{"formula": "orthorhombic MnGe₂O₆", "sg": "Pnnm, No. 58", "xc": "r2SCAN", "compression modulus [GPa]": 253}
{"formula": "Co4PtGa5", "sg": "P4/mmm", "xc": "r²SCAN, with independent particles", "k (film, λ = 193 nm)": 2.73, "film refractive index at 193 nm": 2.60, "absorber thickness for OD = 3 at λ = 193 nm [nm]": 37}